Computed values

Ta2Au (Fmmm)
functional: DFT (r2SCAN)
Fermi-level DOS projected onto Ta 5d orbitals (per eV per Ta atom): 0.61
Fermi-level DOS projected onto Au 5d orbitals (per eV per Au atom): 0.11

bismite (Bi2O3)
functional: GW (G0W0@r2SCAN)
calculated bandgap energy: 3.59 eV
measured: band gap 2.85 eV (α, monoclinic)

Bi2GeO5 (Cm)
functional: DFT (r2SCAN)
per-atom electron population of the occupied Ge(4p) states: 0.9
VBM-referenced center of mass of the occupied Ge 4p partial DOS: -4.11 eV
per-atom electron population of the occupied O(2p) states: 5.0
VBM-referenced center of mass of the occupied O 2p partial DOS: -2.43 eV

BaLaCuS3 (Pnma)
functional: r2SCAN+rVV10 shifted to the HSE06 gap
calculated absorption onset relative to the band gap: 0.37 eV
energy at which direct absorption first reaches 10 per micrometre: 3.37 eV
α_dir(589 nm): 0.39 per μm
photovoltaic efficiency limit of a 0.5 μm film from direct optical transitions: 13.0 %

RhIrPt (P3m1)
functional: DFT (r2SCAN)
absorption cross section per particle volume (C_abs/V) for a small sphere immersed in water, 400 to 700 nm: 7.6 μm²/μm³
absorption cross section per particle volume (C_abs/V) for a small sphere immersed in water, 700 to 1350 nm: 1.4 μm²/μm³

trirutile Cr2TeO6
functional: r2SCAN+U
Bader volume averaged over Cr sites: 7.7 Å³
Bader volume averaged over Te sites: 8.5 Å³
Bader volume averaged over O sites: 11.7 Å³

Ag3AuSeS (I213)
functional: hybrid DFT (HSE06)
calculated bandgap energy: 1.01 eV

Zr2NiPd (Amm2)
functional: DFT (r2SCAN)
formation energy from the elements: -0.54 eV atom⁻¹